At the PBE+D3(BJ) level, ZrVS2Se2 (P-3m1, no. 164) shows a calculated band-gap energy of 0.00 eV.

At the GGA-PBEsol level, HfSiC2 (R3m, no. 160) shows a V/N of 13.0 Å^3/atom.

At the GGA-PBE level, MnRuAs (P-62m, no. 189) (-3% biaxial strain in the (0001) plane, other dimensions held) (remark: doubtful) shows a strain-induced change in total energy of 36.19 meV atom⁻¹.

According to revPBE+D3(BJ), CuO4I (I-42m) (on the lattice of AgO4I) (remark: doubtful) has a DOS within ~0.2 eV of E_F of 0.317 states/eV per atom.

According to PBE+D3(BJ), HfPt2SeTe5 (P3m1, no. 156) has an enthalpy of formation of -0.59 eV/atom.

According to mBJ, VO (R-3m, no. 166) (+1% uniaxial strain along [0001], other dimensions held) has a maximum site-projected spin moment of 2.462 μ_B.

According to GGA-PBEsol, a freestanding sheet of ScSbSeTe2 (+1.2% biaxial strain in its plane) has a minimum optical phonon frequency ω_min at the Γ point (imaginary modes negative) of 47.34 cm^-1.

At the GGA-PBE level, cubic PbHfO3 (Pm-3m, no. 221) (remark: without LO-TO splitting) shows an ω_max(Γ) of 546 cm^-1.

At the GW (G0W0 from PBE) level, Ga2Al2AsP3 (Fmm2, no. 42) (+1% uniaxial strain along [010]) shows a calculated smallest direct gap of 2.109 eV.

At the GGA-PBE level, Rb2K4MnBi5 (Pmmn, no. 59) shows a V/N of 44.3 Å^3/atom.

According to GGA-PBEsol, Ta2MoZn (Fm-3m, no. 225) has a minimum optical phonon frequency ω_min at the Γ point (imaginary modes negative) of 118.5 cm^-1.

At the GGA-PBE level, CsCrI3 (P63/mmc, no. 194) shows a magnetization M of 0.80 μB per atom.

At the Stillinger-Weber (force field) level, CdHg2Te3 (P3m1, no. 156) shows a V/N of 33.8 Å^3/atom.

According to PET-OMat-S (machine-learned potential), WCrN (P4/nmm, no. 129) has a bulk elastic modulus of 309 GPa.

At the GGA-PBE level, WC-type CrC (-1% biaxial strain in the (0001) plane) (remark: without LO-TO splitting) shows an ω_max(Γ) of 617 cm^-1.

According to GLLB-SC, In2GaP3 (Imm2, no. 44) (+1.5% uniaxial strain along [100]) has an orientationally averaged effective hole mass (harmonic average) of 0.215 mₑ.

At the PET-OMat-S (machine-learned potential) level, MoNb (P4/mmm, no. 123) (remark: doubtful: the cell is unstable against strain in DFT) shows a single-crystal elastic constant C11 of 349.3 GPa, a single-crystal elastic constant C12 of 145.1 GPa, a single-crystal elastic constant C13 of 133.3 GPa, a single-crystal elastic constant C33 of 319.8 GPa and a single-crystal elastic constant C44 of 26.60 GPa.

According to GGA-PBE, Sc2InGaY2N6 (C2, no. 5) (remark: doubtful: it includes the strain energy of another functional's geometry) has an enthalpy of formation of -1.08 eV/atom.

At the GGA-PBE level, SnSiC2 (P-4m2, no. 115) (remark: without LO-TO splitting) shows an ω_max(Γ) of 690 cm^-1.

At the GGA-PBE level, PbSrSn2O6 (P4mm, no. 99) shows a minimum optical phonon frequency ω_min at the Γ point (imaginary modes negative) of -78.37 cm^-1, an ε_∞ (isotropic average) of 5.198 and a direction-averaged n(0) of 2.280.

According to GGA-PBE, Sr2TiRuO6 (P4/mmm) (on the lattice of Ba2TiRuO6) (remark: doubtful) has a spin polarization near the Fermi level of 8.73 %.

At the GGA-PBEsol level, LaYAl2O6 (R32, no. 155) (-2.4% biaxial strain in the (0001) plane) (remark: without LO-TO splitting) shows an ω_max(Γ) of 804 cm^-1.

According to GGA-PBEsol, a freestanding sheet of Sn3Se5Te (on the lattice of Mo3Se5Te) (remark: doubtful) has a WF of 5.31 eV.

At the WC level, KCuO (F-43m, no. 216) shows a minimum optical phonon frequency ω_min at the Γ point (imaginary modes negative) of -41.91 cm^-1.

At the r²SCAN level, ScNbSi (Fmmm, no. 69) shows an a-axis length of 5.160 Å, a b lattice parameter of 8.805 Å, a cell length c of 9.315 Å, a theoretical density of 5.209 g cm⁻³, an average nearest-neighbour interatomic distance of 2.685 Å and a shortest Nb–neighbor distance in the first coordination shell of 2.702 Å.

At the SevenNet-l3i5 (machine-learned potential) level, TiWPtAl (P4mm, no. 99) shows a minimum optical phonon frequency ω_min at the Γ point (imaginary modes negative) of 107.7 cm^-1.

According to PBE0@PBE, BiAlO3 (R3m) (-1.5% biaxial strain in the (0001) plane) has a calculated smallest direct gap of 4.689 eV.

According to GGA-PBEsol, NbTe (P63/mmc, no. 194) has a theoretical density of 8.019 g cm⁻³, an average nearest-neighbour interatomic distance of 2.767 Å, an a-axis length of 4.473 Å, a cell length c of 5.271 Å and a mean Nb-site bond distance (CN = 8) of 2.833 Å.

In experiments on GaN (zincblende, F-43m) at ambient pressure, the electronic permittivity is 5.3 (300 K). According to GGA-PBE, zinc-blende GaN (at 4 GPa) has an ε_∞ (isotropic average) of 5.958.

According to GGA-PBE, Al3B5Sb8 (Imm2) (remark: doubtful: it includes the strain energy of another functional's geometry) has an enthalpy of formation of 0.59 eV/atom.

At the GGA-PBEsol level, Be3ZnO3Se (Pm, no. 6) (-1.5% uniaxial strain along [100]) shows an a-axis length of 5.078 Å, a b lattice parameter of 3.136 Å, a cell length c of 5.431 Å, a theoretical density of 4.226 g cm⁻³, an average nearest-neighbour interatomic distance of 1.728 Å and a shortest Se–neighbor distance in the first coordination shell of 2.167 Å.

According to GGA-PBEsol, SnPbGeSi (Pmm2, no. 25) (+3% biaxial strain in the (001) plane) has a largest Pb–ligand distance in the first coordination shell of 2.736 Å and a strain perpendicular to the (001) plane of -2.933 %.